the CoFe7 (110) surface (Fmmm) (4.0 Å thick layer) was studied in GGA-PBEsol, where its mean density of states in a window of roughly ±0.2 eV centred on EF equals 1.335 states/eV per atom, its spin polarization near the Fermi level equals -44.33 % and its maximum local spin moment equals 2.646 μ_B.